Calculated properties

GaN, Mn–N defect pair (Mn_{Ga}–Nᵢ), charge -1, spin 2, about Cs symmetry, nucleus: Ga with 4 N at 1.92 to 1.96 Å, 3.07 Å from the atom with the most spin, mean of 2 alike by PBEsol on HSE06 geometries => quadrupole coupling eQVzz/h of ⁶⁹Ga -10.0 MHz, net spin on the atom (in its Voronoi cell) 0.009 electrons
beta-Ga₂O₃, S–vacancy defect pair (S_{O}–V_{Ga}), charge 0, spin 1/2, on the Ga site with 4 O at a mean 1.84 Å and the O site with 3 Ga at a mean 1.87 Å, about C1 symmetry, nucleus: Ga with 6 O at 1.92 to 2.13 Å, 3.63 Å from the atom with the most spin by HSE06 hybrid DFT (remark: a lower, rearranged state exists) => quadrupole coupling eQVzz/h of ⁶⁹Ga 18.8 MHz, field-gradient asymmetry η 0.88, net spin on the atom (in its Voronoi cell) 0.000 electrons, net s spin on the atom (in its PAW sphere) -0.001 electrons, net p spin on the atom (in its PAW sphere) -0.001 electrons, net d spin on the atom (in its PAW sphere) 0.001 electrons